Simulation summary

[r2SCAN+rVV10] C12H20N14Ni (space group P-1): mean Ni Bader volume = 9.2 Å^3, mean C Bader volume = 7.2 Å^3, mean N Bader volume = 13.3 Å^3, mean H Bader volume = 5.4 Å^3
[r2SCAN+rVV10] C6H12CaO12S2 (space group P-1): mean Ca Bader volume = 11.8 Å^3, mean H Bader volume = 2.5 Å^3, mean C Bader volume = 10.4 Å^3, mean O Bader volume = 16.9 Å^3, mean S Bader volume = 5.0 Å^3
[r2SCAN meta-GGA] Ni6CoW2 (space group C2/m): mean W Bader volume = 13.5 Å^3, mean Co Bader volume = 10.7 Å^3, mean Ni Bader volume = 11.1 Å^3
[r2SCAN meta-GGA] Ba2PrNbO6 (space group P21/c): mean Ba Bader volume = 23.6 Å^3, mean Pr Bader volume = 16.6 Å^3, mean Nb Bader volume = 8.9 Å^3, mean O Bader volume = 14.6 Å^3
[r2SCAN meta-GGA] IrRh5Nb4 (space group P-1): mean Nb Bader volume = 12.9 Å^3, mean Rh Bader volume = 16.5 Å^3, mean Ir Bader volume = 18.7 Å^3
[r2SCAN meta-GGA] Pt5Co3 (space group Cmmm): mean Co Bader volume = 10.0 Å^3, mean Pt Bader volume = 16.4 Å^3
[r2SCAN meta-GGA] Ba2Pd4AuSb3 (space group P-4m2): mean Ba Bader volume = 25.6 Å^3, mean Pd Bader volume = 21.8 Å^3, mean Au Bader volume = 23.9 Å^3, mean Sb Bader volume = 25.8 Å^3
[r2SCAN meta-GGA] ZnCuNb (space group I4mm): mean Nb Bader volume = 15.6 Å^3, mean Cu Bader volume = 13.8 Å^3, mean Zn Bader volume = 13.7 Å^3
[r2SCAN meta-GGA] Ni10CaSr (space group Pmmm): mean Sr Bader volume = 16.0 Å^3, mean Ca Bader volume = 12.2 Å^3, mean Ni Bader volume = 13.7 Å^3
[r2SCAN meta-GGA] GaCuIrCa2 (space group Imm2): mean Ca Bader volume = 14.3 Å^3, mean Ir Bader volume = 31.1 Å^3, mean Cu Bader volume = 20.6 Å^3, mean Ga Bader volume = 21.9 Å^3
[r2SCAN+rVV10] SnTeSe3 (space group P63mc): mean Sn Bader volume = 23.7 Å^3, mean Te Bader volume = 23.3 Å^3, mean Se Bader volume = 30.2 Å^3
[r2SCAN meta-GGA] Mo7W5 (space group C2/m): mean W Bader volume = 16.5 Å^3, mean Mo Bader volume = 15.2 Å^3
[r2SCAN meta-GGA] Ca3Sr6Ba2 (space group Immm): mean Ba Bader volume = 46.8 Å^3, mean Sr Bader volume = 49.5 Å^3, mean Ca Bader volume = 77.8 Å^3
[r2SCAN meta-GGA] SnGa3Rh4Sr2 (space group P-4m2): mean Sr Bader volume = 18.0 Å^3, mean Rh Bader volume = 23.0 Å^3, mean Ga Bader volume = 16.3 Å^3, mean Sn Bader volume = 21.1 Å^3
[r2SCAN meta-GGA] Mg3Y2La (space group P4/mmm): mean La Bader volume = 32.4 Å^3, mean Y Bader volume = 24.2 Å^3, mean Mg Bader volume = 31.0 Å^3
[r2SCAN+rVV10] UCsTe2Cl (space group P21/m): mean Cs Bader volume = 39.5 Å^3, mean U Bader volume = 22.4 Å^3, mean Te Bader volume = 48.7 Å^3, mean Cl Bader volume = 33.4 Å^3
[r2SCAN+rVV10] Bi2ZnMgBa (space group P3m1): mean Ba Bader volume = 29.6 Å^3, mean Mg Bader volume = 8.0 Å^3, mean Zn Bader volume = 21.8 Å^3, mean Bi Bader volume = 50.5 Å^3
[r2SCAN+U] Cr3AlO6 (space group P-3m1): mean Al Bader volume = 3.8 Å^3, mean Cr Bader volume = 7.6 Å^3, mean O Bader volume = 12.8 Å^3
[r2SCAN meta-GGA] LaMg3Pd2 (space group P6/mmm): mean La Bader volume = 25.7 Å^3, mean Mg Bader volume = 8.7 Å^3, mean Pd Bader volume = 38.1 Å^3
[r2SCAN meta-GGA] RhNiFe (space group Imm2): mean Fe Bader volume = 10.1 Å^3, mean Ni Bader volume = 11.6 Å^3, mean Rh Bader volume = 15.8 Å^3
[r2SCAN meta-GGA] Pb3TeO6 (space group R-3): mean Pb Bader volume = 23.5 Å^3, mean Te Bader volume = 8.8 Å^3, mean O Bader volume = 15.1 Å^3
[r2SCAN+U] MnBa2SbO6 (space group I4/mmm): mean Ba Bader volume = 21.0 Å^3, mean Mn Bader volume = 8.1 Å^3, mean Sb Bader volume = 8.8 Å^3, mean O Bader volume = 12.6 Å^3
[r2SCAN meta-GGA] ZnAu6Sr2Si (space group R-3m): mean Sr Bader volume = 20.7 Å^3, mean Au Bader volume = 27.0 Å^3, mean Zn Bader volume = 13.1 Å^3, mean Si Bader volume = 10.3 Å^3
[r2SCAN+U] RbFeSe2O8 (space group P321): mean Rb Bader volume = 26.7 Å^3, mean Fe Bader volume = 8.1 Å^3, mean Se Bader volume = 8.5 Å^3, mean O Bader volume = 16.8 Å^3